Computed values

Compound  Case  Method  Remark  Charge state stable throughout the band gap of amorphous InGaZnO$_4$ [e]
near-interface C_O plus F in an a-HfO$_2$/a-InGaZnO$_4$ stack  0.9 Å into the amorphous InGaZnO4 from interface 1  HISS  one site in one model; shallow levels aren't counted; includes a wider rearrangement of the stack  5